r2SCAN run on α-La2S3 finished: r2SCAN electron-phonon coupling constant λ at a doping of 0.1 electrons per atom = 0.45, r2SCAN logarithmically averaged phonon energy ħω_log with 0.1 added electrons per atom = 15.8 meV, Tc (anisotropic, r2SCAN, 0.1 e⁻/atom doping) = 1.3 K, superconducting critical temperature Tc with 0.1 added electrons per atom in r2SCAN = 1.2 K